formula & space group & system & method & remark & result \\
\hline
pristine iridium (111) substrate & - & surface Ir atom (bonded to 9 Ir, and to Zr of the adsorbate; level with the adsorbate-free surface's top heavy atom; one of 2 alike) beside intact adsorbed Zr(NEtMe)4, coverage 0.63 per nm² & PBEsol ΔSCF on r2SCAN+rVV10 geometries & its lab check passed, but had no case like this & BE(Ir 4f7/2) relative to the Fermi edge with single-line experimental calibration 60.29 eV; Ir 4f7/2 CLS relative to the substrate component -0.52 eV \\
reaction H2* → 2 H* on Al-terminated θ-CuAl2(001) precovered with 21.9 H per nm² & - & 1.46 nm² cell & RPBE//rev-vdW-DF2 & the surface itself rearranges; the layer rearranges into a higher form than its reference, and a lower one may exist & E_TS − E(separately adsorbed products) 0.69 eV; saddle-point energy with respect to the gaseous reactant 1.64 eV; transition-state destabilization relative to the clean surface, both energies referenced to the gas (positive = less stable) 0.89 eV \\
monoclinic HfO2 & P21/c & F on O's site next to Ti on Hf's site, charge -1, spin 1, on the O site with 3 Hf at a mean 2.08 Å, about C1 symmetry, nucleus: O with 3 Hf at 2.10 to 2.19 Å and 1 Ti at 2.23 Å, 2.23 Å from the atom with the most spin & r2SCAN on HSE06 geometries & - & spin-up minus spin-down electron count in the atom's Voronoi cell 0.042 electrons \\
TaI5* → TaI4* + I* over Al-terminated Al3Ta(110) in the presence of 5.0 C2H5 per nm² & - & 1.4 nm² cell & harmonic transition-state theory on r2SCAN+rVV10//rev-vdW-DF2 & the same calculation in rev-vdW-DF2 missed its lab check on clean surfaces' barriers; the layer rearranges into a higher form than its reference, and a lower one may exist; any barrier to entering the layer is left out; may be too fast, as any rise to the separated fragments isn't counted & log10 of the reactive sticking coefficient at 300 °C, neglecting site blocking by the layer -1.8 \\
rutile SnO2 & P42/mnm & Sc on Sn's site, charge 0, spin 1/2, about Cs symmetry, nucleus: O with 2 Sn at 2.16 to 2.18 Å and 1 Sc at 2.26 Å, with the most spin & DD-PBE0 on HSE06 geometries & - & Fermi contact hyperfine coupling a_iso of ¹⁷O -50.0 MHz; anisotropic ¹⁷O hyperfine coupling constant b (A∥ = a + 2b) -129 MHz; eQV_zz/h at the ¹⁷O nucleus -13.7 MHz; spin-up minus spin-down electron count in the atom's Voronoi cell 0.882 electrons \\
amorphous InGaZnO4 surface model (OH coverage = 6.9 nm⁻²) & - & band of the Al-O stretch of O bonded to Al and two Zn (one mode per cell) at the reacting site after the step O-AlCl2* + H2O → O-AlCl(OH)* + HCl (earlier: AlCl3 monomer binds at O-H and loses Cl as HCl), 1.2 nm² cell & PBEsol & such values missed their lab check in r2SCAN+rVV10; one small patch, and a learned potential made the glass; the product may have lower forms & ν̃_harm 793 cm^-1 \\
a 2-atom Sb cluster on bare β-Si3N4(0001) & - & lowest form found, unreacted with the surface & rev-vdW-DF2 & the same calculation in r2SCAN+rVV10 missed its lab check; the surface is metastable, as it has a lower form & energy released per atom when isolated adatoms aggregate into the cluster (positive if exothermic) 0.73 eV; binding energy of one atom to the rest of the adsorbed cluster, relative to an isolated adatom (positive if bound) 1.47 eV; binding energy per atom relative to free atoms (positive = bound) 3.87 eV \\
α-cristobalite SiO2(101) with 4.9 single silanols per nm² & - & band of the O-H stretch of weakly hydrogen-bonded OH bonded to Si (the higher in wavenumber of 2 such; one mode per cell) at the reacting site before the step O-Hf(C5H5)2Cl* + H2O → O-Hf(C5H5)2(OH)* + HCl (earlier: HfCp2Cl2 binds at O-H and loses Cl as HCl), 1.6 nm² cell & r2SCAN+rVV10 & such values missed their lab check in r2SCAN+rVV10; rough for a hydrogen-bonded group & anharmonic vibrational frequency in the Morse approximation 3524 cm^-1 \\